Computed values

We ran PBEsol on Cs2TiBr5I [I4mm] (-0.5% biaxial strain in the (110) plane) and found that its lowest zone-centre optic mode frequency (negative when imaginary) is 29.02 cm-1.